Simulation summary

At the PBEsol + Landauer transport level, bcc W bicrystal containing interstitial C at an asymmetric Σ75 boundary, (3 4̄ 0)∥(2 1̄1 10), misoriented by 52.2° (site ranked 43 of 135 from the most stable by a learned potential, 0.66 solute atoms per nm²) (remark: the same calculation in r2SCAN missed its lab check on pure metals' clean boundaries) shows an additional specific resistance due to the solute of 0.040 fΩ m², an area-specific resistance of 1.52 fΩ m², a mean electron reflection probability for incidence from the (3 4̄ 0) grain of 57.2 %, a mean electron reflection probability for incidence from the (2 1̄1 10) grain of 57.8 % and a Landauer conductance divided by cross-sectional area of 0.3792 ×10¹⁵ S/m². At the PBEsol at r2SCAN's lattice level, the point defect C_Si in diamond cubic silicon in Fd3̄m (charge 0, Td symmetry) shows a mean C–Si distance over 4 neighbors of the defect C atom in a 64-site cell with one k-point of 2.017 Å. According to RPBE on rescaled r2SCAN geometries, decohesion at a (111) layer of sulfur atoms substituting for aluminum in aluminum in Fm3̄m (3.63 S per nm² or 1 per 4 primitive cells of the plane, neutral cell, cut between atomic planes 2.30 Å apart) (remark: not checked against measurements) has a W_sep(with S) − W_sep(pure) per S atom for rigid cleavage of -0.90 eV, an ideal cleavage strength (rigid separation, estimated at the opening where the r2SCAN stress peaks) of 7.70 GPa and a relative shift of the maximum traction from the pure-crystal value, estimated at the opening of maximum traction in r2SCAN of -28.8 %. At the r2SCAN+rVV10 level, RuCp2 adsorbed on θ-TaN(0001), with a full layer of NH in the places of the next N (coverage 1.12 per nm², intact) (remark: an idealized termination) shows an E_def,surf of 0.02 eV, an adsorbate deformation energy of 0.00 eV, an interaction energy between the deformed adsorbate and the deformed surface of -0.65 eV and a nonlocal dispersion component of E_ads of -0.51 eV.